DFT results

When MgHg3SO3 [P3m1] is calculated with MACE-MPA-0 (machine-learned potential), the V/N is 19.5 Å³ per atom.
We ran DFT-PBEsol on Sn2Ge4Te3Se3 [Cm, No. 8] and found that its V/N is 25.9 Å³ per atom.
We ran DFT (LDA) on the (100) facet of Sc2InN3 [C2/m, No. 12] (slab thickness = 4.7 Å) and found that its work function φ is 4.57 eV.
We ran HSE06@PBE on Al2PAs [P3m1, No. 156] and found that its theoretical Eg^dir is 2.697 eV.
When S replacing Br (S_Br) in InOBr [Pmmn, No. 59] (doped with 25% sulfur) is calculated with r2SCAN+D3(BJ), the net spin magnetic moment per cell is 0.999 μ_B and the highest spin magnetic moment among all atomic sites is 0.543 μ_B.
When the (110) facet of MnFe2Ni3 [Pmmm, No. 47] (slab thickness = 8.1 Å) is calculated with DFT-r2SCAN, the mean density of states in a window of roughly ±0.2 eV centred on EF is 0.689 states/eV per atom, the spin polarisation in the vicinity of the Fermi level is -51.35 % and the highest spin magnetic moment among all atomic sites is 3.836 μ_B.
When the (010) facet of B2NAs [C2/m, No. 12] (slab thickness = 3.9 Å) is calculated with r2SCAN+rVV10 (remark: doubtful: it includes the strain energy of another functional's geometry), the surface formation energy is 1.40 J/m2.
When As substituting for Se (site 2 of 4) in Al2Se3 [R3] (1 in 24) is calculated with DFT-r2SCAN, the net spin magnetic moment per cell is 0.999 μ_B and the highest spin magnetic moment among all atomic sites is 0.075 μ_B.
We ran DFT-PBEsol on Li3Au [Fm-3m, No. 225] and found that its formation energy per atom is -0.37 eV per atom.
When the (110) facet of TaRu2Al [P4/mmm, No. 123] (slab thickness = 4.4 Å) is calculated with DFT (LDA) (remark: doubtful: it includes the strain energy of another functional's geometry), the surface formation energy is 2.73 J/m2.
We ran HSE06@PBE on a 2D sheet of MoSeTe [P-3m1, No. 164] (2 layers thick) and found that its theoretical Eg^dir is 1.810 eV.
We ran SevenNet-0 (machine-learned potential) on a neutral O vacancy defect (v_O) (next to 1 Hf and 1 Ti) in Pb2HfTiO6 [Pmm2, No. 25] (relative to the pure elements, supercell of 40 atoms) and found that its defect formation energy is 5.09 eV.